First-principles data

indium gallium zinc oxide [R3m], interstitial Mg atom; a hydrogen-like model (on r2SCAN's band mass) (remark: a hydrogen-like estimate); depth of the deepest CTL from the closest band edge (DD-RSH-CAM functional): 0.11 eV
Ca2MgO3 [P-3m1], O vacancy; the study of a defect in DD-RSH-CAM (with r2SCAN's lattice and size correction); depth of the deepest CTL from the closest band edge (DD-RSH-CAM functional): 3.64 eV; E_C − E_D of the anion vacancy (DD-RSH-CAM): 2.57 eV
Ba2Bi2Ca [Cmc2_1], Ba interstitial; the study of a defect in DD-RSH-CAM (with r2SCAN+rVV10's lattice and size correction); depth of the deepest CTL from the closest band edge (DD-RSH-CAM functional): 0.16 eV
scandium tribromide [P6_3/mmc], Br vacancy; the study of a defect in DD-RSH-CAM (in r2SCAN+rVV10's lattice); depth of the deepest CTL from the closest band edge (DD-RSH-CAM functional): 0.90 eV; E_C − E_D of the anion vacancy (DD-RSH-CAM): 0.90 eV
ordered Hg0.5Cd0.5O [C2/m], interstitial H atom; a hydrogen-like model (on r2SCAN's band mass) (remark: a hydrogen-like estimate); depth of the deepest CTL from the closest band edge (DD-RSH-CAM functional): 0.07 eV; DD-RSH-CAM donor level of H_i below the conduction band minimum: 0.07 eV
epsilon-indium monoselenide [P-6m2], In interstitial; the study of a defect in DD-RSH-CAM (with r2SCAN+rVV10's lattice and size correction); depth of the deepest CTL from the closest band edge (DD-RSH-CAM functional): 0.16 eV
K2HfI6 [C2/m], I vacancy; the study of a defect in DD-RSH-CAM (in r2SCAN+rVV10's lattice); depth of the deepest CTL from the closest band edge (DD-RSH-CAM functional): 0.98 eV; E_C − E_D of the anion vacancy (DD-RSH-CAM): 0.98 eV
zinc-blende gallium(III) arsenide, Ga interstitial; the study of a defect in DD-RSH-CAM (with r2SCAN's lattice and size correction); depth of the deepest CTL from the closest band edge (DD-RSH-CAM functional): 0.24 eV
cassiterite (stannic oxide), interstitial Fe atom; the study of a defect in DD-RSH-CAM (with r2SCAN's lattice and size correction); depth of the deepest CTL from the closest band edge (DD-RSH-CAM functional): 1.37 eV
monoclinic arsenic(III) selenide [P2_1/c], As interstitial; the study of a defect in DD-RSH-CAM (with r2SCAN+rVV10's lattice and size correction); depth of the deepest CTL from the closest band edge (DD-RSH-CAM functional): 0.54 eV
Cd2Se3Zn [Imm2], interstitial Co atom; the study of a defect in DD-RSH-CAM (with r2SCAN+rVV10's lattice and size correction); depth of the deepest CTL from the closest band edge (DD-RSH-CAM functional): 0.06 eV
Cl2Hg5O4 [Ibam], interstitial H atom; a hydrogen-like model (on r2SCAN's band mass) (remark: a hydrogen-like estimate); depth of the deepest CTL from the closest band edge (DD-RSH-CAM functional): 0.01 eV; DD-RSH-CAM donor level of H_i below the conduction band minimum: 0.01 eV